Calculated properties

Mg2PtAl [P6_3/mmc] was studied in r2SCAN meta-GGA, where its a-axis lattice constant equals 4.353 Å, its lattice parameter c equals 8.631 Å, its calculated density equals 6.347 g cm⁻³ and its mean nearest-neighbor separation equals 2.686 Å.
Within HSE06 hybrid DFT, SiO2 (silica) [Ima2] is found to have an a-axis lattice constant of 9.798 Å, a b-axis length of 8.627 Å, a lattice parameter c of 5.150 Å, a calculated density of 1.834 g cm⁻³ and a mean nearest-neighbor separation of 1.606 Å. In experiments on SiO2 (amorphous, fused quartz), the density is 2200 kg/m³ (298 K).
Within rVV10, W2MoS4Se2 [P-6m2] is found to have an a-axis lattice constant of 3.255 Å, a lattice parameter c of 19.59 Å, a calculated density of 6.926 g cm⁻³ and a mean nearest-neighbor separation of 2.483 Å.
Hg2MgSe2Te [I-4m2] was studied in r2SCAN meta-GGA, where its a-axis lattice constant equals 4.438 Å, its lattice parameter c equals 18.43 Å, its calculated density equals 6.505 g cm⁻³, its mean nearest-neighbor separation equals 2.665 Å and its mean Mg–neighbor distance (4 nearest neighbors) equals 2.593 Å.
Within r2SCAN meta-GGA, Cs2GeF2Cl4 [I4/mmm] is found to have an a-axis lattice constant of 7.055 Å, a lattice parameter c of 10.29 Å, a calculated density of 3.361 g cm⁻³ and a mean nearest-neighbor separation of 2.424 Å.
Within r2SCAN meta-GGA, Cu2ZnSnS3Se [P1] (uniaxial strain ∥ [010]: +1%) is found to have an a-axis lattice constant of 5.459 Å, a b-axis length of 5.540 Å, a lattice parameter c of 6.700 Å, a calculated density of 4.890 g cm⁻³, a mean nearest-neighbor separation of 2.337 Å and a shortest bond length from Sn to its first coordination sphere of 2.448 Å.
ε-dititanium nitride (uniaxial strain ∥ [110]: +1.5%) was studied in r2SCAN meta-GGA, where its a-axis lattice constant equals 4.965 Å, its lattice parameter c equals 3.015 Å, its calculated density equals 4.904 g cm⁻³, its mean nearest-neighbor separation equals 2.071 Å, its shortest bond length from Ti to its first coordination sphere equals 2.064 Å and its maximum distance from Ti to its first-shell neighbors equals 2.104 Å. In the lab, unstrained Ti2N (P42/mnm) shows a density of 4.913 g/cm³ (X-ray density). In the lab, unstrained Ti2N (ε, tetragonal, P42/mnm) shows a = 4.94, c = 3.03 Å.
Ag3AlGa2O6 [C2/m] was studied in r2SCAN meta-GGA, where its a-axis lattice constant equals 5.109 Å, its b-axis length equals 8.849 Å, its lattice parameter c equals 6.412 Å, its calculated density equals 6.965 g cm⁻³, its mean nearest-neighbor separation equals 1.980 Å and its β (conventional cell) equals 105.4 degrees.